When NH3 adsorbed on Ir(111) precovered with 2.9 PF3 per nm² (1.03 nm² cell) is calculated with rev-vdW-DF2 (remark: this method missed its lab check on clean surfaces), the adsorption energy ΔE_ads (exothermic negative) is -1.33 eV and the ΔE_ads relative to the clean surface (positive = weaker adsorption) is -0.03 eV.

We ran RPBE//rev-vdW-DF2 on RhH(PF3)4 adsorbed on Rh(111) already carrying 7.6 O adatoms per square nanometre (surface cell area 1.57 nm²) (remark: the same calculation in rev-vdW-DF2 missed its lab check on clean surfaces; an adsorbed state may be short-lived; it may split as it lands; the layer has a lower arrangement that the search missed; the search may have missed a lower arrangement of the layer) and found that its adsorption energy ΔE_ads (exothermic negative) is 0.35 eV.